Hf2Ta3C5 (C2/m), -2% uniaxial strain along [010] | DFT (PBE) | unit cell dimension a 10.17 Å | b-axis length 4.459 Å | c-axis length 7.191 Å | ρ 13.80 g/cc | average nearest-neighbor distance ⟨dNN⟩ 2.230 Å | minimum distance from Hf to its nearest neighbors 2.230 Å